First-principles data

According to HSE06, an Os substitutional on Ga (Os_{Ga}) in InGaZnO4 (IGZO) [P2/m] (Ga and Zn ordered in rows, charge +3, spin 1, about Cs symmetry, nucleus: Os with 5 O at 1.76 to 2.06 Å, part of the defect and with the most spin) (remark: transition-metal guests' couplings missed their lab check; much of the isotropic part may be the PAW potential's error; the PAW potential made test molecules' isotropic parts too large; the orbital term is left out, and may be large; the isotropic part lacks core polarization; in a test radical the isotropic part was over 25% off the all-electron value) has an isotropic ¹⁸⁹Os hyperfine coupling a of -304 MHz.
According to DD-PBE0 on HSE06 geometries, an interstitial Os atom (Os_{i}) in silicon-I (charge +1, spin 1/2, about D2d symmetry, nucleus: Os with 10 Si at 2.45 to 2.75 Å, part of the defect and with the most spin) (remark: transition-metal guests' couplings missed their lab check; sensitive to the k-mesh; much of the isotropic part may be the PAW potential's error; the PAW potential made test molecules' isotropic parts too large; the orbital term is left out, and may be large; the isotropic part lacks core polarization) has an isotropic ¹⁸⁹Os hyperfine coupling a of -110 MHz.